Relaxed structures from a DFT study of these cases:
- MoOF4 adsorbed on a full inhibitor layer of acetic acid (bound by AcOH → C2H3O* + O* + ½ H2; 3.9 per nm²) on bare Mo(110)
- the reaction MoOF4 → MoOF3* + F* at a full inhibitor layer of acetic acid (bound by AcOH → C2H3O* + O* + ½ H2; 3.9 per nm²) on bare Mo(110)
- the reaction MoOF4 → MoF4* + O* at a full inhibitor layer of acetic acid (bound by AcOH → C2H3O* + O* + ½ H2; 3.9 per nm²) on bare Mo(110)
- the reaction [O]* + MoOF4 → F* + [O]MoOF3* at a full inhibitor layer of acetic acid (bound by AcOH → C2H3O* + O* + ½ H2; 3.9 per nm²) on bare Mo(110)
- MoOF4 adsorbed on a full inhibitor layer of acetic acid (bound by AcOH → C2H3O* + O* + ½ H2; 3.9 per nm²), less one molecule per cell, on bare Mo(110)

They can include metastable forms and reference structures, such as a clean host or a free molecule. Learned potentials proposed many of the starting structures, and made any amorphous part.

A slab (C12FH18Mo88O11), relaxed in r2SCAN+rVV10 with the first 44 atoms held:
130
Lattice="12.9631 0 0 -6.1003 11.8623 0 0 0 25" pbc="T T F"
Mo 6.482 0 6
Mo 9.15 0.539 6
Mo 11.819 1.078 6
Mo 1.525 1.618 6
Mo 4.194 2.157 6
Mo 6.863 2.696 6
Mo 9.532 3.235 6
Mo -0.762 3.774 6
Mo 1.906 4.314 6
Mo 4.575 4.853 6
Mo 7.244 5.392 6
Mo -3.05 5.931 6
Mo -0.381 6.47 6
Mo 2.288 7.01 6
Mo 4.957 7.549 6
Mo 7.625 8.088 6
Mo -2.669 8.627 6
Mo 0 9.166 6
Mo 2.669 9.706 6
Mo 5.338 10.245 6
Mo -4.957 10.784 6
Mo -2.288 11.323 6
Mo 0 0 8.223
Mo 2.669 0.539 8.223
Mo 5.338 1.078 8.223
Mo 8.007 1.618 8.223
Mo 10.676 2.157 8.223
Mo 0.381 2.696 8.223
Mo 3.05 3.235 8.223
Mo 5.719 3.774 8.223
Mo 8.388 4.314 8.223
Mo -1.906 4.853 8.223
Mo 0.763 5.392 8.223
Mo 3.431 5.931 8.223
Mo 6.1 6.47 8.223
Mo 8.769 7.01 8.223
Mo -1.525 7.549 8.223
Mo 1.144 8.088 8.223
Mo 3.813 8.627 8.223
Mo 6.482 9.166 8.223
Mo -3.813 9.706 8.223
Mo -1.144 10.245 8.223
Mo 1.525 10.784 8.223
Mo 4.194 11.323 8.223
Mo 1.529 1.622 10.446
Mo -0.774 3.756 10.447
Mo 1.875 4.331 10.411
Mo 4.603 4.848 10.424
Mo 9.909 5.927 10.435
Mo 2.319 7.004 10.427
Mo 0.021 9.155 10.392
Mo 5.338 10.25 10.445
Mo 9.145 0.561 10.456
Mo 11.82 1.069 10.473
Mo 4.173 2.17 10.462
Mo 6.85 2.681 10.481
Mo 9.507 3.238 10.486
Mo 7.275 5.408 10.469
Mo -0.391 6.482 10.462
Mo 4.984 7.548 10.495
Mo 7.637 8.099 10.457
Mo -2.646 8.649 10.52
Mo 2.692 9.715 10.451
Mo -4.911 10.796 10.471
Mo -2.276 11.354 10.519
Mo 0.388 11.855 10.483
Mo 3.057 3.287 12.545
Mo 0.753 5.422 12.544
Mo 0.021 0.128 12.577
Mo 10.672 2.129 12.622
Mo 5.718 3.855 12.592
Mo 8.401 4.282 12.591
Mo 3.361 5.926 12.639
Mo -1.546 7.546 12.631
Mo 1.194 8.087 12.618
Mo 3.883 8.635 12.626
Mo 1.515 10.701 12.614
Mo 0.293 2.795 12.688
Mo -1.894 4.853 12.651
Mo 6.022 6.454 12.679
Mo 8.777 7.135 12.721
Mo 6.583 9.265 12.689
Mo 4.234 11.254 12.732
Mo 2.71 0.63 12.763
Mo 5.374 1.099 12.797
Mo 8.008 1.653 12.766
Mo -3.914 9.819 12.753
Mo -1.105 10.269 12.769
O 1.821 6.547 13.838
O 4.48 7.082 13.829
O 2.683 11.854 13.806
O -0.3 4.34 13.871
O 4.986 9.765 13.875
O 11.431 0.663 14.131
C 4.423 2.517 14.121
O 9.393 5.442 14.098
O 7.152 7.621 14.117
O -0.378 8.628 14.128
C -0.473 1.548 14.22
C -2.535 6.39 14.194
C 0.61 9.608 14.24
O 3.088 2.163 14.305
C 8.108 8.629 14.309
F 6.76 1.308 14.398
O -3.451 11.138 14.362
C -2.067 11.263 14.352
H 5.878 3.88 15.022
C 5.021 3.239 15.301
C -0.027 1.77 15.63
C -2.101 6.527 15.623
H 0.877 2.378 15.658
C 1.099 9.74 15.651
C -1.615 11.655 15.73
H 5.536 0.067 15.77
H 4.264 3.873 15.769
H -1.484 7.411 15.769
C 8.314 8.866 15.775
H 1.734 10.62 15.752
H -1.507 5.647 15.892
H 1.688 8.851 15.903
H 5.424 2.53 16.029
H -3.684 9.325 15.975
H 3.868 0.614 16.104
H 0.178 0.808 16.112
H 7.533 9.54 16.144
H -0.815 2.281 16.192
H -2.97 6.567 16.283
H 8.227 7.924 16.32
H 0.267 9.801 16.355
H -1.782 10.801 16.397

A molecule (F3MoO2, net moment 1 μB), relaxed in r2SCAN+rVV10:
6
F3MoO2
O -0.223 -1.722 -0.397
Mo 0.009 0.093 0.071
O -0.063 0.325 1.716
F -1.781 0.073 -0.392
F 0.295 1.67 -0.836
F 1.764 -0.439 -0.163

A slab (C10F4H15Mo89O11), relaxed in r2SCAN+rVV10 with the first 44 atoms held:
129
Lattice="12.9631 0 0 -6.1003 11.8623 0 0 0 25" pbc="T T F"
Mo 6.482 0 6
Mo 9.15 0.539 6
Mo 11.819 1.078 6
Mo 1.525 1.618 6
Mo 4.194 2.157 6
Mo 6.863 2.696 6
Mo 9.532 3.235 6
Mo -0.762 3.774 6
Mo 1.906 4.314 6
Mo 4.575 4.853 6
Mo 7.244 5.392 6
Mo -3.05 5.931 6
Mo -0.381 6.47 6
Mo 2.288 7.01 6
Mo 4.957 7.549 6
Mo 7.625 8.088 6
Mo -2.669 8.627 6
Mo 0 9.166 6
Mo 2.669 9.706 6
Mo 5.338 10.245 6
Mo -4.957 10.784 6
Mo -2.288 11.323 6
Mo 0 0 8.223
Mo 2.669 0.539 8.223
Mo 5.338 1.078 8.223
Mo 8.007 1.618 8.223
Mo 10.676 2.157 8.223
Mo 0.381 2.696 8.223
Mo 3.05 3.235 8.223
Mo 5.719 3.774 8.223
Mo 8.388 4.314 8.223
Mo -1.906 4.853 8.223
Mo 0.763 5.392 8.223
Mo 3.431 5.931 8.223
Mo 6.1 6.47 8.223
Mo 8.769 7.01 8.223
Mo -1.525 7.549 8.223
Mo 1.144 8.088 8.223
Mo 3.813 8.627 8.223
Mo 6.482 9.166 8.223
Mo -3.813 9.706 8.223
Mo -1.144 10.245 8.223
Mo 1.525 10.784 8.223
Mo 4.194 11.323 8.223
Mo 1.88 4.33 10.444
Mo 4.593 4.847 10.434
Mo 9.889 5.924 10.442
Mo 0.028 9.166 10.388
Mo 5.328 10.257 10.442
Mo -4.91 10.783 10.441
Mo 0.392 11.835 10.408
Mo 9.144 0.542 10.506
Mo 11.835 1.065 10.463
Mo 1.537 1.627 10.46
Mo 4.176 2.17 10.454
Mo 6.851 2.71 10.452
Mo 9.52 3.239 10.506
Mo -0.758 3.756 10.456
Mo 7.271 5.395 10.451
Mo -0.382 6.485 10.47
Mo 2.323 7.034 10.48
Mo 4.986 7.518 10.461
Mo 7.618 8.107 10.47
Mo -2.649 8.625 10.486
Mo 2.686 9.708 10.493
Mo -2.28 11.335 10.49
Mo 0.011 0.053 12.53
Mo 5.379 1.111 12.631
Mo 10.619 2.211 12.633
Mo 3.079 3.272 12.604
Mo 5.733 3.804 12.595
Mo 0.765 5.443 12.574
Mo -1.485 7.607 12.579
Mo 6.599 9.164 12.583
Mo -1.171 10.272 12.628
Mo 1.483 10.742 12.576
Mo 2.664 0.623 12.734
Mo 7.938 1.571 12.697
Mo 0.201 2.762 12.724
Mo 8.393 4.261 12.703
Mo -1.86 4.933 12.665
Mo 3.376 5.914 12.672
Mo 6.029 6.415 12.666
Mo 8.843 7.036 12.75
Mo 1.1 8.112 12.697
Mo 3.95 8.695 12.675
Mo -3.891 9.775 12.75
Mo 4.29 11.27 12.754
O 1.832 6.603 13.842
O 4.513 7.071 13.833
O 8.676 0.032 13.924
O 9.085 2.746 13.878
O -0.277 4.358 13.894
C 4.589 2.357 14.146
O 7.06 7.669 14.07
O 11.659 0.336 14.226
O 9.457 5.488 14.209
C -2.467 6.425 14.169
C -0.536 1.463 14.252
O 3.234 2.049 14.297
C 8.127 8.556 14.275
C -2.302 10.875 14.269
O -3.607 11.177 14.391
F 1.383 9.53 14.502
O 3.962 9.796 14.453
H 6.01 3.72 15.088
C 5.162 3.061 15.35
H -0.508 10.553 15.442
C -1.901 6.731 15.522
H -1.208 7.576 15.474
C -0.024 1.755 15.629
H 0.69 2.578 15.629
Mo 2.877 10.719 15.584
C -1.544 10.861 15.565
C 8.273 8.783 15.748
H 4.4 3.664 15.851
H -1.341 5.862 15.882
H 4.549 0.001 16.005
H 0.456 0.86 16.038
H -3.737 9.234 16.001
H 5.578 2.329 16.053
H 7.477 9.454 16.09
H -2.693 6.962 16.237
F 1.305 11.545 16.187
H -0.871 2.013 16.274
H 8.158 7.835 16.28
H -2.027 10.18 16.272
F 10.12 0.009 16.485
F 2.807 9.489 16.981

A slab (C10F4H15Mo89O11), relaxed in r2SCAN+rVV10 with the first 44 atoms held:
129
Lattice="12.9631 0 0 -6.1003 11.8623 0 0 0 25" pbc="T T F"
Mo 6.482 0 6
Mo 9.15 0.539 6
Mo 11.819 1.078 6
Mo 1.525 1.618 6
Mo 4.194 2.157 6
Mo 6.863 2.696 6
Mo 9.532 3.235 6
Mo -0.762 3.774 6
Mo 1.906 4.314 6
Mo 4.575 4.853 6
Mo 7.244 5.392 6
Mo -3.05 5.931 6
Mo -0.381 6.47 6
Mo 2.288 7.01 6
Mo 4.957 7.549 6
Mo 7.625 8.088 6
Mo -2.669 8.627 6
Mo 0 9.166 6
Mo 2.669 9.706 6
Mo 5.338 10.245 6
Mo -4.957 10.784 6
Mo -2.288 11.323 6
Mo 0 0 8.223
Mo 2.669 0.539 8.223
Mo 5.338 1.078 8.223
Mo 8.007 1.618 8.223
Mo 10.676 2.157 8.223
Mo 0.381 2.696 8.223
Mo 3.05 3.235 8.223
Mo 5.719 3.774 8.223
Mo 8.388 4.314 8.223
Mo -1.906 4.853 8.223
Mo 0.763 5.392 8.223
Mo 3.431 5.931 8.223
Mo 6.1 6.47 8.223
Mo 8.769 7.01 8.223
Mo -1.525 7.549 8.223
Mo 1.144 8.088 8.223
Mo 3.813 8.627 8.223
Mo 6.482 9.166 8.223
Mo -3.813 9.706 8.223
Mo -1.144 10.245 8.223
Mo 1.525 10.784 8.223
Mo 4.194 11.323 8.223
Mo 7.256 5.406 10.443
Mo 0.027 9.159 10.373
Mo 5.34 10.272 10.427
Mo 0.392 11.83 10.393
Mo 9.159 0.55 10.496
Mo 11.85 1.075 10.471
Mo 1.547 1.638 10.479
Mo 4.181 2.156 10.46
Mo 6.85 2.707 10.451
Mo 9.522 3.25 10.507
Mo -0.75 3.763 10.46
Mo 1.893 4.326 10.451
Mo 4.58 4.842 10.461
Mo 9.889 5.926 10.452
Mo -0.399 6.471 10.458
Mo 2.315 7.031 10.471
Mo 4.973 7.55 10.487
Mo 7.615 8.106 10.468
Mo -2.649 8.63 10.489
Mo 2.688 9.706 10.481
Mo -4.909 10.784 10.452
Mo -2.28 11.338 10.478
Mo 0.761 5.453 12.525
Mo 0.003 0.082 12.568
Mo 5.42 1.053 12.619
Mo 5.755 3.776 12.587
Mo -1.484 7.613 12.599
Mo 1.088 8.095 12.649
Mo 3.988 8.73 12.646
Mo 6.562 9.219 12.601
Mo -1.124 10.26 12.635
Mo 1.489 10.723 12.612
Mo 2.68 0.593 12.742
Mo 7.96 1.541 12.686
Mo 10.65 2.251 12.665
Mo 0.231 2.799 12.733
Mo 3.054 3.255 12.708
Mo 8.385 4.253 12.693
Mo -1.845 4.93 12.698
Mo 3.452 5.877 12.656
Mo 6.06 6.433 12.67
Mo 8.834 7.038 12.727
Mo -3.879 9.773 12.724
Mo 4.234 11.317 12.693
O 8.731 0.003 13.806
O 4.517 7.124 13.809
O 9.079 2.739 13.875
O -0.235 4.403 13.923
O 1.746 6.598 13.979
C 4.659 2.29 14.133
O 7.101 7.661 14.075
F 2.174 9.19 14.099
O 11.501 0.508 14.164
C -0.541 1.527 14.246
O 9.472 5.443 14.171
C -2.517 6.454 14.181
O 3.313 1.944 14.311
C 8.099 8.623 14.263
C -2.087 10.948 14.334
O -3.437 11.097 14.372
F 3.137 4.647 14.586
H 5.884 3.85 15.062
C 5.282 2.958 15.335
C -0.071 1.76 15.647
C -2.071 6.774 15.569
H -1.439 7.664 15.588
H -0.368 11.159 15.63
H 0.752 2.473 15.684
C 8.251 8.882 15.734
C -1.456 11.165 15.681
H 5.979 2.279 15.833
Mo 2.162 6.016 15.793
H 4.513 3.289 16.034
H -1.48 5.944 15.964
H -3.734 9.286 15.979
H 7.498 9.611 16.05
H 4.292 0.246 16.111
H 0.258 0.813 16.088
H -0.897 2.155 16.248
H -2.933 6.927 16.222
H 8.075 7.96 16.292
H -1.774 10.361 16.355
O 3.434 6.819 16.486
F 0.684 6.944 16.486
F 1.636 4.475 16.724

A slab (C10F4H15Mo89O11, net moment 1.3 μB), relaxed in r2SCAN+rVV10 with the first 44 atoms held:
129
Lattice="12.9631 0 0 -6.1003 11.8623 0 0 0 25" pbc="T T F"
Mo 6.482 0 6
Mo 9.15 0.539 6
Mo 11.819 1.078 6
Mo 1.525 1.618 6
Mo 4.194 2.157 6
Mo 6.863 2.696 6
Mo 9.532 3.235 6
Mo -0.762 3.774 6
Mo 1.906 4.314 6
Mo 4.575 4.853 6
Mo 7.244 5.392 6
Mo -3.05 5.931 6
Mo -0.381 6.47 6
Mo 2.288 7.01 6
Mo 4.957 7.549 6
Mo 7.625 8.088 6
Mo -2.669 8.627 6
Mo 0 9.166 6
Mo 2.669 9.706 6
Mo 5.338 10.245 6
Mo -4.957 10.784 6
Mo -2.288 11.323 6
Mo 0 0 8.223
Mo 2.669 0.539 8.223
Mo 5.338 1.078 8.223
Mo 8.007 1.618 8.223
Mo 10.676 2.157 8.223
Mo 0.381 2.696 8.223
Mo 3.05 3.235 8.223
Mo 5.719 3.774 8.223
Mo 8.388 4.314 8.223
Mo -1.906 4.853 8.223
Mo 0.763 5.392 8.223
Mo 3.431 5.931 8.223
Mo 6.1 6.47 8.223
Mo 8.769 7.01 8.223
Mo -1.525 7.549 8.223
Mo 1.144 8.088 8.223
Mo 3.813 8.627 8.223
Mo 6.482 9.166 8.223
Mo -3.813 9.706 8.223
Mo -1.144 10.245 8.223
Mo 1.525 10.784 8.223
Mo 4.194 11.323 8.223
Mo 1.881 4.329 10.443
Mo 4.593 4.847 10.434
Mo 9.889 5.924 10.442
Mo 0.028 9.166 10.389
Mo 5.328 10.257 10.438
Mo -4.91 10.783 10.44
Mo 0.391 11.836 10.407
Mo 9.142 0.544 10.505
Mo 11.835 1.064 10.465
Mo 1.538 1.627 10.46
Mo 4.176 2.169 10.454
Mo 6.851 2.713 10.451
Mo 9.518 3.238 10.507
Mo -0.758 3.755 10.456
Mo 7.272 5.395 10.452
Mo -0.383 6.483 10.469
Mo 2.323 7.034 10.48
Mo 4.987 7.518 10.461
Mo 7.619 8.107 10.47
Mo -2.648 8.625 10.485
Mo 2.687 9.708 10.494
Mo -2.279 11.336 10.491
Mo 0.01 0.055 12.533
Mo 5.384 1.113 12.631
Mo 10.625 2.212 12.636
Mo 3.079 3.271 12.602
Mo 5.735 3.803 12.597
Mo 0.765 5.442 12.572
Mo -1.484 7.606 12.578
Mo 6.597 9.164 12.581
Mo -1.169 10.273 12.628
Mo 1.485 10.744 12.583
Mo 2.663 0.623 12.733
Mo 7.933 1.563 12.701
Mo 0.205 2.763 12.726
Mo 8.397 4.257 12.705
Mo -1.861 4.933 12.665
Mo 3.375 5.915 12.672
Mo 6.03 6.414 12.666
Mo 8.845 7.032 12.749
Mo 1.096 8.113 12.699
Mo 3.957 8.692 12.671
Mo -3.89 9.774 12.751
Mo 4.283 11.257 12.754
O 1.832 6.6 13.841
O 4.513 7.071 13.833
O 8.687 0.031 13.899
O 9.089 2.739 13.878
O -0.277 4.359 13.893
C 4.59 2.357 14.146
O 7.067 7.663 14.065
O 11.648 0.348 14.22
O 9.457 5.488 14.212
C -2.465 6.423 14.17
C -0.542 1.469 14.251
O 3.237 2.046 14.297
C 8.123 8.56 14.275
C -2.312 10.873 14.264
O 4 9.82 14.425
O -3.615 11.179 14.389
F 1.407 9.489 14.486
H 6.007 3.728 15.083
C 5.164 3.065 15.348
H -0.515 10.534 15.432
C -1.897 6.729 15.522
H -1.193 7.566 15.472
C -0.04 1.762 15.632
H 0.675 2.584 15.638
Mo 2.89 10.661 15.63
C -1.549 10.847 15.557
C 8.261 8.786 15.749
H 4.399 3.663 15.851
H -1.348 5.855 15.887
H 0.433 0.866 16.047
H 5.586 2.335 16.049
H -3.755 9.247 16.007
H -1.549 11.848 16.001
H 7.456 9.446 16.09
H -2.687 6.973 16.236
F 1.302 11.484 16.187
H -0.894 2.019 16.268
H 8.155 7.835 16.279
H -2.038 10.167 16.261
F 4.039 11.824 16.531
F 2.914 9.429 17.035

A slab (C10F4H15Mo89O11, net moment 1 μB), relaxed in r2SCAN+rVV10 with the first 44 atoms held:
129
Lattice="12.9631 0 0 -6.1003 11.8623 0 0 0 25" pbc="T T F"
Mo 6.482 0 6
Mo 9.15 0.539 6
Mo 11.819 1.078 6
Mo 1.525 1.618 6
Mo 4.194 2.157 6
Mo 6.863 2.696 6
Mo 9.532 3.235 6
Mo -0.762 3.774 6
Mo 1.906 4.314 6
Mo 4.575 4.853 6
Mo 7.244 5.392 6
Mo -3.05 5.931 6
Mo -0.381 6.47 6
Mo 2.288 7.01 6
Mo 4.957 7.549 6
Mo 7.625 8.088 6
Mo -2.669 8.627 6
Mo 0 9.166 6
Mo 2.669 9.706 6
Mo 5.338 10.245 6
Mo -4.957 10.784 6
Mo -2.288 11.323 6
Mo 0 0 8.223
Mo 2.669 0.539 8.223
Mo 5.338 1.078 8.223
Mo 8.007 1.618 8.223
Mo 10.676 2.157 8.223
Mo 0.381 2.696 8.223
Mo 3.05 3.235 8.223
Mo 5.719 3.774 8.223
Mo 8.388 4.314 8.223
Mo -1.906 4.853 8.223
Mo 0.763 5.392 8.223
Mo 3.431 5.931 8.223
Mo 6.1 6.47 8.223
Mo 8.769 7.01 8.223
Mo -1.525 7.549 8.223
Mo 1.144 8.088 8.223
Mo 3.813 8.627 8.223
Mo 6.482 9.166 8.223
Mo -3.813 9.706 8.223
Mo -1.144 10.245 8.223
Mo 1.525 10.784 8.223
Mo 4.194 11.323 8.223
Mo 7.257 5.406 10.444
Mo 0.025 9.161 10.371
Mo 5.342 10.27 10.428
Mo 0.392 11.831 10.392
Mo 9.16 0.549 10.496
Mo 11.85 1.074 10.471
Mo 1.548 1.638 10.479
Mo 4.181 2.157 10.461
Mo 6.852 2.706 10.451
Mo 9.522 3.249 10.507
Mo -0.752 3.76 10.458
Mo 1.896 4.327 10.456
Mo 4.585 4.84 10.455
Mo 9.889 5.926 10.452
Mo -0.398 6.471 10.457
Mo 2.314 7.033 10.471
Mo 4.971 7.546 10.491
Mo 7.615 8.106 10.469
Mo -2.65 8.63 10.49
Mo 2.687 9.706 10.481
Mo -4.909 10.784 10.453
Mo -2.281 11.338 10.479
Mo 0.761 5.447 12.518
Mo 0.003 0.08 12.568
Mo 5.422 1.055 12.619
Mo 5.755 3.779 12.585
Mo -1.481 7.612 12.597
Mo 1.09 8.095 12.65
Mo 6.563 9.217 12.602
Mo -1.124 10.261 12.634
Mo 1.489 10.723 12.61
Mo 2.679 0.594 12.743
Mo 7.96 1.541 12.687
Mo 10.648 2.25 12.665
Mo 0.232 2.795 12.732
Mo 3.062 3.256 12.712
Mo 8.386 4.254 12.694
Mo -1.845 4.928 12.694
Mo 3.448 5.876 12.669
Mo 6.051 6.436 12.673
Mo 8.834 7.038 12.728
Mo 3.993 8.733 12.65
Mo -3.878 9.773 12.727
Mo 4.234 11.318 12.694
O 8.729 0.003 13.807
O 4.514 7.127 13.824
O 9.08 2.739 13.876
O -0.238 4.401 13.916
O 1.794 6.598 13.931
C 4.664 2.287 14.137
O 7.106 7.659 14.076
F 2.182 9.187 14.097
O 11.504 0.503 14.168
C -0.545 1.527 14.246
O 9.468 5.449 14.173
C -2.51 6.45 14.18
O 3.316 1.945 14.313
C 8.102 8.622 14.266
C -2.091 10.943 14.334
O -3.439 11.1 14.374
F 3.161 4.655 14.609
H 5.882 3.846 15.076
C 5.29 2.947 15.342
C -0.078 1.772 15.646
C -2.055 6.769 15.566
H -1.425 7.66 15.582
H -0.367 11.129 15.627
H 0.733 2.499 15.682
C 8.257 8.877 15.737
C -1.455 11.148 15.68
H 5.994 2.267 15.829
Mo 2.212 6.048 15.809
H -1.457 5.941 15.955
H -3.729 9.282 15.981
H 4.306 0.233 16.112
H 0.264 0.832 16.092
H 4.523 3.264 16.051
H 7.503 9.604 16.057
H -0.911 2.157 16.244
H -2.913 6.918 16.225
H 8.083 7.953 16.293
F 0.734 7.053 16.398
H -1.781 10.346 16.353
O 3.488 6.777 16.572
F 1.552 4.552 16.733

A slab (C10F4H15Mo89O11, net moment 1.2 μB), relaxed in r2SCAN+rVV10 with the first 44 atoms held:
129
Lattice="12.9631 0 0 -6.1003 11.8623 0 0 0 25" pbc="T T F"
Mo 6.482 0 6
Mo 9.15 0.539 6
Mo 11.819 1.078 6
Mo 1.525 1.618 6
Mo 4.194 2.157 6
Mo 6.863 2.696 6
Mo 9.532 3.235 6
Mo -0.762 3.774 6
Mo 1.906 4.314 6
Mo 4.575 4.853 6
Mo 7.244 5.392 6
Mo -3.05 5.931 6
Mo -0.381 6.47 6
Mo 2.288 7.01 6
Mo 4.957 7.549 6
Mo 7.625 8.088 6
Mo -2.669 8.627 6
Mo 0 9.166 6
Mo 2.669 9.706 6
Mo 5.338 10.245 6
Mo -4.957 10.784 6
Mo -2.288 11.323 6
Mo 0 0 8.223
Mo 2.669 0.539 8.223
Mo 5.338 1.078 8.223
Mo 8.007 1.618 8.223
Mo 10.676 2.157 8.223
Mo 0.381 2.696 8.223
Mo 3.05 3.235 8.223
Mo 5.719 3.774 8.223
Mo 8.388 4.314 8.223
Mo -1.906 4.853 8.223
Mo 0.763 5.392 8.223
Mo 3.431 5.931 8.223
Mo 6.1 6.47 8.223
Mo 8.769 7.01 8.223
Mo -1.525 7.549 8.223
Mo 1.144 8.088 8.223
Mo 3.813 8.627 8.223
Mo 6.482 9.166 8.223
Mo -3.813 9.706 8.223
Mo -1.144 10.245 8.223
Mo 1.525 10.784 8.223
Mo 4.194 11.323 8.223
Mo 1.889 4.331 10.43
Mo 4.591 4.85 10.434
Mo 9.895 5.923 10.439
Mo 0.03 9.157 10.383
Mo 0.388 11.84 10.409
Mo 9.143 0.556 10.488
Mo 11.834 1.075 10.472
Mo 1.54 1.625 10.453
Mo 4.183 2.172 10.462
Mo 6.85 2.713 10.457
Mo 9.513 3.244 10.511
Mo -0.766 3.754 10.455
Mo 7.269 5.404 10.465
Mo -0.383 6.483 10.454
Mo 2.316 7.022 10.455
Mo 4.998 7.528 10.465
Mo 7.631 8.099 10.463
Mo -2.651 8.631 10.492
Mo 2.666 9.717 10.466
Mo 5.335 10.262 10.455
Mo -4.914 10.781 10.481
Mo -2.276 11.337 10.491
Mo 0.767 5.438 12.548
Mo 0.026 0.132 12.569
Mo 5.402 1.095 12.644
Mo 3.074 3.268 12.593
Mo 5.737 3.811 12.628
Mo -1.85 4.929 12.644
Mo -1.493 7.608 12.581
Mo 3.91 8.658 12.563
Mo -1.128 10.274 12.626
Mo 1.5 10.703 12.621
Mo 7.961 1.545 12.692
Mo 10.676 2.188 12.688
Mo 0.271 2.807 12.709
Mo 8.426 4.238 12.684
Mo 3.379 5.914 12.668
Mo 5.995 6.471 12.673
Mo 8.803 7.086 12.746
Mo 1.112 8.093 12.702
Mo 6.61 9.257 12.714
Mo 4.232 11.297 12.741
Mo 2.679 0.632 12.762
Mo -3.883 9.811 12.768
O 8.698 0.008 13.82
O 1.824 6.545 13.834
O 9.093 2.725 13.88
O -0.281 4.38 13.882
O 4.431 7.122 13.937
O 4.978 9.734 13.952
C 4.634 2.395 14.128
C -2.465 6.45 14.15
O 7.175 7.597 14.08
O 11.507 0.58 14.159
C -0.502 1.567 14.246
O 9.47 5.508 14.17
O 3.284 2.094 14.314
C 8.129 8.604 14.317
C -2.085 10.994 14.32
O -3.436 11.149 14.397
F 1.604 9.238 14.467
H 5.97 3.981 14.873
C 5.238 3.212 15.24
Mo 3.677 8.681 15.241
C -1.9 6.747 15.505
H -1.225 7.608 15.468
H -0.325 11.093 15.58
C -0.051 1.804 15.651
H 0.785 2.503 15.682
C -1.409 11.181 15.65
H 4.469 3.753 15.797
H -1.316 5.885 15.846
C 8.303 8.81 15.788
H 5.836 2.589 15.911
H -3.718 9.301 16.013
H 4.425 0.295 16.069
H 0.255 0.857 16.107
H -0.88 2.217 16.236
H -2.692 6.947 16.229
F 5.283 8.312 16.172
H 7.482 9.428 16.163
F 3.326 10.241 16.185
F 2.676 7.524 16.287
H 8.238 7.851 16.308
H -1.776 10.417 16.345
